First-principles data

Compound, Space group, System, Method, Remark, Formation energy E_f [eV]
Ga6AlP6As, R3m, "neutral P-on-Ga antisite (site 5 of 6), 42-atom cell, from the pure elements", DFT (r2SCAN), -, 3.2
FeGeSc, "P4/nmm, No. 129", "neutral Sc on the Ge site (Sc_Ge), supercell size: 24 atoms, reference: pure elements", PET-OMat-S (machine-learned potential), -, 2.8
Hf3S2Se8Ti2, "P3m1, No. 156", "neutral Ti-site vacancy (V_Ti) (next to 6 Se), supercell size: 45 atoms, reference: pure elements", r2SCAN+D3(BJ), -, 5.3
Au4Ca3Zn7, "P-1, No. 2", "neutral Au-site vacancy (V_Au) (5-fold site), supercell size: 28 atoms, reference: pure elements", DFT (r2SCAN), -, 2.0
Mg2Pb3S4Se, "C2/m, No. 12", "neutral Mg-site vacancy (V_Mg), supercell size: 30 atoms, reference: pure elements", MS2, doubtful: it includes the strain energy of another functional's geometry, 3.8
AlTa2W, "P4/mmm, No. 123", "neutral Ta on the Al site (Ta_Al), supercell size: 32 atoms, reference: pure elements", DFT (r2SCAN), -, 0.6
GaInSe3TeZn, "P1, No. 1", "neutral Zn interstitial (Zn_i), supercell size: 35 atoms, reference: pure elements", PET-OMAD-S (machine-learned potential), -, 0.4
MoP, P63/mmc, "neutral P interstitial, under +1% of biaxial strain in the (0001) plane, 36-atom cell, P-rich", DFT (r2SCAN), doubtful: it includes the strain energy of another functional's geometry, 3.9
Ge3HfPRh6, "P-6m2, No. 187", "neutral Hf on the Ge site (Hf_Ge), supercell size: 33 atoms, reference: pure elements", r2SCAN+D3(BJ)+SOC, doubtful: it includes the strain energy of another functional's geometry, 0.5
Ge2PtZr6, "P31m, No. 157", "neutral Zr-site vacancy (V_Zr) (4-fold site), supercell size: 27 atoms, reference: pure elements", rev-vdW-DF2, doubtful: it includes the strain energy of another functional's geometry, 2.5
ZnVAlO4, Imma, "neutral V-on-Zn antisite, 28-atom cell, from the pure elements", SOGGA, doubtful: it includes the strain energy of another functional's geometry, 0.9
Hf3Se7TeZr, "P3m1, No. 156", "neutral Hf-site vacancy (V_Hf) (site 2 of 3), supercell size: 36 atoms, reference: pure elements", optB86b-vdW, doubtful: it includes the strain energy of another functional's geometry, 7.2
Au3PtSc4, "Pmmm, No. 47", "neutral Au-site vacancy (V_Au) (8-fold site), supercell size: 32 atoms, reference: pure elements", BEEF-vdW, doubtful: it includes the strain energy of another functional's geometry, 1.8
Co4HfZn8, "C2/m, No. 12", "neutral H in an interstitial position (H_i), supercell size: 26 atoms, reference: pure elements", hybrid DFT (HSE06), doubtful: it includes the strain energy of another functional's geometry, -0.3
Sr2PtPd3Si4, C222, "neutral N interstitial, 30-atom cell, from the pure elements", SG4, doubtful: it includes the strain energy of another functional's geometry, 0.1
AgNi2GaF8, Cmmm, "neutral Ga-on-Ni antisite, 24-atom cell, from the pure elements", DFT-PBEsol, -, -1.9
SrCa8Pd6, R-3, "neutral Sr interstitial, 30-atom cell, from the pure elements", DFT-PBEsol, -, 0.4
α-KLuO8W2, -, "neutral O-site vacancy (V_O) (site 2 of 4), supercell size: 24 atoms, reference: pure elements", DFT-PBEsol, -, 5.9
BaFGaSb, "P4/nmm, No. 129", "neutral F-site vacancy (V_F), supercell size: 32 atoms, reference: pure elements", rev-vdW-DF2, doubtful: it includes the strain energy of another functional's geometry, 5.9
Al8CaNi4, "C2/m, No. 12", "neutral Ca on the Ni site (Ca_Ni), supercell size: 26 atoms, reference: pure elements", optB88-vdW, doubtful: it includes the strain energy of another functional's geometry, 4.5
Mn3Nb6O11, "P-3m1, No. 164", "neutral Nb interstitial (Nb_i), supercell size: 40 atoms, reference: pure elements", DFT-PBEsol, not the ground state, 1.9
Bi2Pd2Sr, "P-1, No. 2", "neutral Pd interstitial (Pd_i), supercell size: 30 atoms, reference: pure elements", MACE-MPA-0 (machine-learned potential), -, 0.0
IrSiY, "Pnma, No. 62", "neutral Ir on the Y site (Ir_Y), supercell size: 24 atoms, reference: pure elements", r2SCAN+D3(BJ)+SOC, doubtful: it includes the strain energy of another functional's geometry, 2.6
AlAs8Ga4In3, "Amm2, No. 38", "neutral Ga-site vacancy (V_Ga), supercell size: 32 atoms, reference: pure elements", DFT-PBEsol, -, 3.0